With r2SCAN with HSE06 band edges, we obtain for largely disordered Be3W on an alumina substrate, with 2 interfacial O atoms per nm² (remark: a learned potential made the glass; doubtful) a Schottky barrier Φp of 4.316 eV.

With r2SCAN with HSE06 band edges, we obtain for crystalline ZrAlC2 on amorphous HfSiO4 with 2 O/nm² between them (remark: a learned potential made the glass; doubtful) a Schottky barrier Φp of 4.86 eV.

With r2SCAN with HSE06 band edges, we obtain for CaMo on a zirconia substrate (remark: a learned potential made the glass; doubtful) a Schottky barrier Φp of 4.367 eV.

Calculations on crystalline Zr on amorphous Al2O3 with 2 O/nm² between them with r2SCAN with HSE06 band edges (remark: a learned potential made the glass; doubtful) yield a Schottky barrier Φp of 4.754 eV.

Calculations on Y3Ti on an alumina substrate with r2SCAN with HSE06 band edges (remark: a learned potential made the glass; doubtful) yield a Schottky barrier Φp of 4.973 eV.

With r2SCAN+rVV10 with HSE06 band edges, we obtain for a molybdenum(110) [Im-3m] contact to bismuth stannate (110) [Fd-3m] (remark: this method failed a lab check: a barrier's change between two metals on one substrate) a Schottky barrier Φp of 3.08 eV.

Calculations on a gallium nitride channel with a Zn0.6Hf0.4O1.4 dielectric with r2SCAN with hybrid band edges (remark: a learned potential made the glass) yield a valence band discontinuity (barrier for holes) of 0.688 eV.

With r2SCAN+rVV10 with HSE06 band edges, we obtain for P63/mmc Cr2AlC(0001) on P4/nmm BiOF(001) (remark: this method failed a lab check: a barrier's change between two metals on one substrate) a Schottky barrier Φp of 3.85 eV.

With r2SCAN with HSE06 band edges, we obtain for Sn3Hf on an alumina substrate (remark: a learned potential made the glass; doubtful) a Schottky barrier Φp of 4.082 eV.

Calculations on Al3Ti on amorphous ZrO2 with r2SCAN with HSE06 band edges (remark: a learned potential made the glass; doubtful) yield a Schottky barrier Φp of 4.232 eV.

Calculations on crystalline Mo3Ta on a hafnium oxide substrate with r2SCAN with HSE06 band edges (remark: a learned potential made the glass; doubtful) yield a Schottky barrier Φp of 3.908 eV.

Calculations on crystalline Ag on amorphous Al2O3 with r2SCAN with HSE06 band edges (remark: a learned potential made the glass; doubtful) yield a Schottky barrier Φp of 4.078 eV.

With r2SCAN+rVV10 with HSE06 band edges, we obtain for the aluminum(110)/monolayer lead iodide contact (remark: this method failed a lab check: a barrier's change between two contacts, against spectra) a Schottky barrier Φp of 2.729 eV.

Calculations on largely disordered Ba3Ta on an alumina substrate with r2SCAN with HSE06 band edges (remark: a learned potential made the glass; doubtful) yield a Schottky barrier Φp of 5.213 eV.

Calculations on crystalline Mo3Zr on a hafnium oxide substrate, with 4.5 interfacial O atoms per nm² with r2SCAN with HSE06 band edges (remark: a learned potential made the glass; doubtful) yield a Schottky barrier Φp of 3.921 eV.

With r2SCAN with HSE06 band edges, we obtain for AuZr on a zirconia substrate (remark: a learned potential made the glass; doubtful) a Schottky barrier Φp of 4.194 eV.